First-principles data

Crystal  Symmetry  System  Functional  Remark  Conduction-band effective mass [m_0]
trigonal Ba<sub>8</sub>CaSe<sub>3</sub>Te<sub>6</sub>  P31m  -  GGA-PBEsol  -  0.36
trigonal Ca<sub>2</sub>PbI<sub>6</sub>  P-31m  -  HSE06+D3  -  0.86
tetragonal Cs<sub>2</sub>PbCl<sub>2</sub>Br<sub>2</sub>  I4/mmm  -  HISS+SOC  -  0.32
rhombohedral NaAlSn<sub>2</sub>O<sub>6</sub>  R3  -  r²SCAN  -  0.31
triclinic AgAu<sub>3</sub>O<sub>6</sub>  P1  -  r²SCAN  -  1.26
LaAgSeTe  R-3m  -  mBEEF  -  0.68
C2N2H5Cl  Cmc21  sheet, 1 layer  rSCAN  -  3.45
PtTeSe4  P-1  sheet, 3 layers  r²SCAN+D3(BJ)  -  0.41
tetragonal Zr<sub>3</sub>Pd<sub>4</sub>As<sub>4</sub>  I-42m  -  GGA-PBEsol  -  0.40
monoclinic Rh<sub>2</sub>BiPS<sub>2</sub>  P2<sub>1</sub>  -  GGA-PBEsol  doubtful: two programs disagree under PBEsol  0.45
monoclinic Bi<sub>2</sub>SSeI<sub>2</sub>  Pm  nanosheet, 1 layer  r²SCAN+D3(BJ)  -  0.29
orthorhombic boron monoselenide (BSe)  Fmm2  -  r²SCAN+D3(BJ)  doubtful  0.37
HfNiSi  R-3m  -  HSE  -  0.60
monoclinic MgZn<sub>3</sub>STe<sub>3</sub>  Pm  -  r²SCAN  -  0.18
rhombohedral SrGeF  R-3m  -  WC  -  0.07
monoclinic SrSbS<sub>2</sub>I  P2<sub>1</sub>/m  -  GGA-PBEsol  -  0.33
RaSnF6  R-3  -  GGA-PBEsol  -  0.55
monoclinic Na<sub>2</sub>ScSbSeS<sub>3</sub>  Pm  -  GGA-PBEsol  -  0.73
monoclinic InTaOBr<sub>4</sub>  C2  -  HSEsol+SOC  -  0.68
orthorhombic Ca<sub>2</sub>ZrO<sub>4</sub>  Pbam  -  DFT-LDA  -  0.89
monoclinic Ca<sub>2</sub>Ag<sub>3</sub>AuGe<sub>2</sub>S<sub>4</sub>Se<sub>4</sub>  P2  -  r²SCAN  -  0.38
rhombohedral chromium disulfide (CrS<sub>2</sub>)  R3m  nanosheet, 1 layer  r²SCAN+D3(BJ)  -  0.83
Ba5SrS6  C2/m  -  r²SCAN  doubtful  0.45
tetragonal AgHg<sub>2</sub>AlSe<sub>4</sub>  I-42m  -  r²SCAN+SOC  -  0.06